When polar orthorhombic (Pca21) Hf0.5Zr0.5O2 with Y on 12.5% of the cation sites and compensating vacancies on 3.12% of the O sites (clamped to the polar phase's (001) plane at -2% biaxial strain, in its own lowest orientation, one quasi-random Hf14Zr14Y4O62 cell) is calculated with r²SCAN+rVV10, the effective coordination number of O is 3.4 and the mean bond length of O is 2.138 Å. We ran r²SCAN+rVV10 on orthorhombic antipolar Hf0.5Zr0.5O2 (space group No. 61, Pbca) containing scandium on 12.5% of its cation sites and charge-balancing oxygen vacancies on 3.12% of its O sites (epitaxially strained to the (001) plane of the polar phase at -2% biaxial strain, in its own lowest-energy orientation, single Hf14Zr14Sc4O62 SQS) and found that its effective coordination number of O is 3.4 and its mean bond length of O is 2.129 Å. We ran r²SCAN+rVV10 on cubic zinc-blende ZnO with 25% of the cations substituted by Li and 25% by Al (stress-free, Zn24Li12Al12O48 SQS supercell, one configuration) and found that its effective coordination number of O is 3.6 and its mean bond length of O is 1.881 Å. We ran r²SCAN+rVV10 on polar o-Hf0.5Zr0.5O2 with 3.12% of the cations replaced by Ba and 1.56% of the O sites left vacant as compensation (epitaxially strained to the (001) plane of the polar phase at +2% biaxial strain, in its own lowest-energy orientation, single Zr16Hf15BaO63 SQS) and found that its effective coordination number of O is 3.3 and its mean bond length of O is 2.142 Å. When polar o-Hf0.5Zr0.5O2 with 12.5% of the cations replaced by Eu and 3.12% of the O sites left vacant as compensation (stress-free, Hf14Zr14Eu4O62 SQS supercell, one configuration) is calculated with r²SCAN+rVV10, the effective coordination number of O is 3.3 and the mean bond length of O is 2.146 Å. We ran r²SCAN+rVV10 on polar o-Hf0.5Zr0.5O2 with 6.25% of the cations replaced by Ca and 3.12% of the O sites left vacant as compensation (epitaxially strained to the (001) plane of the polar phase at 0% biaxial strain, in its own lowest-energy orientation, single Hf15Zr15Ca2O62 SQS) and found that its effective coordination number of O is 3.4 and its mean bond length of O is 2.136 Å. We ran r²SCAN+rVV10 on cubic zinc-blende ZnO with 16.7% of the cations substituted by Na and 16.7% by Y (stress-free, Zn32Na8Y8O48 SQS supercell, one configuration) and found that its effective coordination number of O is 3.7 and its mean bond length of O is 2.021 Å. When cation–anion codoped Pca2₁ Hf0.5Zr0.5O2 (Al on 6.25% of cation sites, Cl on 3.12% of anion sites) (stress-free, Hf15Zr15Al2O62Cl2 SQS supercell, one configuration) is calculated with r²SCAN+rVV10, the effective coordination number of O is 3.2, the mean bond length of O is 2.115 Å, the effective coordination number of Cl is 2.7 and the mean bond length of Cl is 2.395 Å.